Calculated properties

a 6-atom Ag cluster on Mo(110), with half a layer of O in threefold hollows (2×1), lowest flat-lying form
functional: r²SCAN+rVV10
remark: the flat form isn't level
minimum intra-cluster Ag-Ag bond length: 2.73 Å
shortest bond length to surface O: 2.41 Å
overall charge state of the cluster from Bader charge analysis: -0.07 e
Σm_Hirshfeld over the cluster atoms (spin only): 0.0 μ_B
binding energy of the cluster to the surface, relative to the free cluster in the same frozen geometry (positive if bound): 7.79 eV

Ag3 cluster on Rh(111), lowest-energy 3D or upright configuration
functional: DFT-PBEsol
minimum intra-cluster Ag-Ag bond length: 2.64 Å
shortest bond length to surface Rh: 2.70 Å
overall charge state of the cluster from Bader charge analysis: 0.14 e
Σm_Hirshfeld over the cluster atoms (spin only): 0.0 μ_B
binding energy of the cluster to the surface, relative to the free cluster in the same frozen geometry (positive if bound): 4.60 eV